First-principles data

HSE06 gives a boron interstitial (B_i) in BN (F-43m) (charge +2, spin 1/2, about C3v symmetry, nucleus: B with 4 N at 1.55 to 1.59 Å, 2.48 Å from the atom with the most spin) (remark: this charge is never the stable one; in a test radical the isotropic part was over 25% off the all-electron value) a boron-11 hyperfine tensor eigenvalue closest to zero of 14.6 MHz, an intermediate-magnitude principal value of the ¹¹B hyperfine tensor of 14.6 MHz, a ¹¹B hyperfine tensor eigenvalue of largest magnitude of 18.5 MHz and a core-polarization correction to the ¹¹B Fermi-contact hyperfine coupling of 1.19 MHz. HSE06 gives an oxygen–boron defect pair (O_i–B_Si) in 4H-SiC (4H polytype, charge 0, spin 1/2, on the hexagonal site of Si, about C1 symmetry, nucleus: B with 1 O at 1.38 Å and 2 C at 1.59 Å, part of the defect, 2.59 Å from the atom with the most spin) (remark: in a test radical the isotropic part was over 25% off the all-electron value) a boron-11 hyperfine tensor eigenvalue closest to zero of 2.40 MHz, an intermediate-magnitude principal value of the ¹¹B hyperfine tensor of -3.96 MHz, a ¹¹B hyperfine tensor eigenvalue of largest magnitude of -4.57 MHz and a core-polarization correction to the ¹¹B Fermi-contact hyperfine coupling of -0.03 MHz.